RPBE//rev-vdW-DF2 gives the reaction N2H4* → NH2NH* + H* on Mo(110) precovered with 1.8 CH2CHCHCH2 per nm² (1.12 nm² cell) (remark: the layer has a lower arrangement that the search missed; any barrier to entering the layer is left out) a saddle-point energy with respect to the gaseous reactant of 0.06 eV. optB88-vdW//rev-vdW-DF2 gives the reaction RuCl2(CO)3* → RuCl2(CO)2* + CO* on Ru(0001) precovered with 23.6 B per nm² (1.02 nm² cell) (remark: the same calculation in rev-vdW-DF2 missed its lab check on clean surfaces' barriers; the layer has a lower arrangement that the search missed; the barrier may be too high, as the path starts above the reactants' lowest state; the saddle has no imaginary mode on a rigid slab; the search may have missed a lower arrangement of the layer; a lower path, on which other bonds change too, may exist) a saddle-point energy with respect to the gaseous reactant of -2.12 eV and an ETS(covered) − ETS(clean), both relative to the gas phase of 2.42 eV. RPBE//rev-vdW-DF2 gives the reaction Rh(hfac)(CO)2* → Rh(CO)2* + hfac* on Rh(211) precovered with 10.1 H per nm² (1.78 nm² cell, hfac: hexafluoroacetylacetonate) (remark: the barrier may be far too high, as the path may not begin at the reactant's lowest pose; DFT didn't follow the whole path) a saddle-point energy with respect to the gaseous reactant of 0.86 eV.